Simulation summary

According to r²SCAN+D3(BJ)-ATM, trigonal AgAl<sub>2</sub>AuSc<sub>2</sub> (P3) has a mean atomic volume of 18.3 Å³ per atom. According to r²SCAN, V4Co5 (I4/mmm) has a mean atomic volume of 11.3 Å³ per atom.